Computed values

Mg₅O₂Te₃ [I-4m2] by DFT (r2SCAN) → energy of formation -1.5 eV/atom
PbAg₂BeO₄ [I-4] by DFT (r2SCAN) → energy of formation -1.0 eV/atom
Ag₂AuCo [R3m] by hybrid DFT (HSE06) → energy of formation 0.0 eV/atom
Ga₅B₃Sb₈ [R3m] by DFT (r2SCAN) → energy of formation 0.1 eV/atom